First-principles data

Compound & Space group & Functional & Result \\
\hline
cubic K$_9$Fe$_2$S$_7$ & P2$_1$3, cubic & r2SCAN+rVV10 & average Bader volume of K 22.0 Å³; average Bader volume of Fe 14.6 Å³; average Bader volume of S 38.1 Å³ \\
cubic lead zirconium oxide & Pm-3m, cubic & HSE06 & calculated band-gap energy 3.48 eV \\
tetragonal Li$_2$MgHfS$_4$ & I-4m2, tetragonal & r2SCAN & calculated band-gap energy 1.23 eV \\
monoclinic Cs$_2$PrNdS$_4$ & P2/m, monoclinic & r2SCAN+rVV10 & conduction-band effective mass 0.51 m_e \\
rhombohedral ScInO & R-3m, rhombohedral & r2SCAN & D(E$_F$) 0.44 per eV per atom \\
Ag5In2Ga2 & C2/m & r2SCAN & Ga quadrupolar coupling constant C$_Q$ (absolute value) 28.3 MHz; position of the highest-frequency peak in the gallium NQR spectrum 14.7 MHz \\
orthorhombic Au$_3$As & Pmmn, orthorhombic & r2SCAN & shear modulus of elasticity 18.9 GPa; Young's modulus 52.3 GPa; negative ratio of transverse to axial strain 0.38; mass per unit volume 14.1 g/cm^3; bulk modulus B 66.8 GPa; elastic anisotropy (universal index) 5.9 \\
BaSrZn2F8 & I-4 & r2SCAN & V$_{zz}$(Ba) -5.07 ×10²¹ V/m²; asymmetry parameter of the electric field gradient at Ba 0.00; Ba quadrupolar coupling constant C$_Q$ (absolute value) 28.9 MHz; position of the highest-frequency peak in the barium NQR spectrum 14.5 MHz; V$_{zz}$(Sr) -1.47 ×10²¹ V/m²; asymmetry parameter of the electric field gradient at Sr 0.00 \\
Cs2TaAt6 & I4/mmm & r2SCAN+rVV10 & Ta spin moment magnitude (with SOC) 0.69 Bohr magnetons \\
triclinic CuIn$_2$SeS$_3$ & P1, triclinic & r2SCAN & orbital-resolved DOS at E$_F$ for Cu 3d (eV⁻¹ per Cu atom) 1.01; orbital-resolved DOS at E$_F$ for In 5s (eV⁻¹ per In atom) 0.010; orbital-resolved DOS at E$_F$ for In 5p (eV⁻¹ per In atom) 0.040; orbital-resolved DOS at E$_F$ for Se 4p (eV⁻¹ per Se atom) 0.74; orbital-resolved DOS at E$_F$ for S 3p (eV⁻¹ per S atom) 0.50 \\
Tl6I5Cl & C2/m & r2SCAN+rVV10 & avg. Bader charge (Tl) 0.61 e; avg. Bader charge (I) -0.59 e; avg. Bader charge (Cl) -0.73 e \\
NaCl-type yttrium monoselenide & - & r2SCAN & real part of the dielectric constant at a wavelength of 633 nm -5.5; optical dielectric constant (imaginary part, 633 nm) 2.0 \\